Calculated properties

| crystal | case | functional | remark | result |
|---|---|---|---|---|
| m-ZrO2 (011) slab in vacuum (P21/c, 8 cation layers) | 3 NH3 adsorbed on each surface per 38 Å² cell | r2SCAN+rVV10 | not checked against measurements | mean d(M–NH2) for surface NH2 bonded to 1 cation 2.20 Å; average net charge from Bader analysis of surface NH2 coordinated to 1 metal center -0.67 e; mean d(M–NH3) for surface NH3 bonded to 1 cation 2.43 Å; average net charge from Bader analysis of surface NH3 coordinated to 1 metal center 0.02 e; ⟨M–O⟩ bond length of 3-coordinated surface O atoms 2.12 Å; average Bader charge of 3-fold coordinated surface O -1.32 e |
| freestanding HfO2 membrane with (011) faces and 8 cation layers, derived from the polar oIII polymorph (Pca2_1) | polar axis ∥ c, double-sided NH3 adsorption at 3 per 37 Å² per face | r2SCAN+rVV10 | not checked against measurements | average bond length of NH2 coordinated to 1 cation on the negatively polarized surface 2.18 Å; mean Bader charge on NH2 bonded to 1 cation at the negative polar face -0.64 e; average bond length of NH3 coordinated to 1 cation on the negatively polarized surface 2.33 Å; mean Bader charge on NH3 bonded to 1 cation at the negative polar face 0.04 e; average bond length of 2-fold coordinated O at the negative polar surface 2.05 Å; Bader charge averaged over O atoms bound to 2 cations on the face with negative polarization charge -1.29 e |